First-principles data

With MACE-MPA-0 (machine-learned potential), we obtain for W<sub>2</sub>IrPt in I4/mmm, No. 139 an E<sub>form</sub> of -0.24 eV per atom. With optPBE-vdW, we obtain for TaIr2 in Cmcm an E<sub>form</sub> of -0.51 eV per atom.